Computed values

PBE+U run on skutterudite EuRu₄Sb₁₂ finished: formation energy from the elements = -0.3 eV per atom
DFT-PBEsol run on tantalum niobium nitride TaNb₂N₃ in P6̄m2, No. 187, uniaxial strain ε = +1% along [112̄0] finished: average DOS within approximately ±0.2 eV of the Fermi level = 0.092 states/eV per atom, energy difference ΔE with respect to the unstrained lattice = 1.619 meV atom⁻¹, tension-positive uniaxial stress = 5.099 GPa